short-circuited Mo(110)/Pca2_1-ZrO₂(001)/Mo(110) heterostructure, 8 cation planes thick, bcc Mo strained to fit the film, abrupt single-domain model, polarization counted from cubic fluorite, with 1/2 H added for each outermost cation at its top interface by PBEsol on r2SCAN+rVV10 geometries (remark: not checked against measurements) => shift in the average of the top and bottom electron barriers on switching the polarization from down to up -0.10 eV, Eup − E_down per unit area -0.14 J/m^2
zero-bias junction of FE Hf₀.₅Zr₀.₅O₂(001) (Pca2_1) with Ti-terminated TiN(111) on both sides, 8 cation planes thick, ordered alloy, rock-salt TiN strained to fit the film, abrupt single-domain model, polarization counted from cubic fluorite, with Mo in place of the metal of the electrode's first plane at its top interface by r2SCAN+rVV10 (remark: not checked against measurements) => shift in the average of the top and bottom electron barriers on switching the polarization from down to up 0.59 eV, Eup − E_down per unit area -1.09 J/m^2, VTE at which both polarities are equally favorable in energy (first-order estimate) 1.02 V
polar o-phase (Pca21) Hf₀.₅Zr₀.₅O₂ (111) layer between two grounded Ir (111) contacts, 6 cation planes thick, ordered alloy, fcc Ir strained to fit the film, abrupt single-domain model, polarization counted from cubic fluorite, with 1 O removed for each outermost cation at its top interface by r2SCAN+rVV10 (remark: not checked against measurements) => shift in the average of the top and bottom electron barriers on switching the polarization from down to up -0.25 eV, Eup − E_down per unit area 0.45 J/m^2, VTE at which both polarities are equally favorable in energy (first-order estimate) -0.73 V